Simulation summary

[MACE-MPA-0 (machine-learned potential)] Hf2ZrTiO8 [I-4] (remark: doubtful: the cell and its end members may not have kept one structure): energy of mixing ΔE_mix (reference states: HfZrO4 and HfTiO4, both in space group I41/a) = -3.871 meV atom⁻¹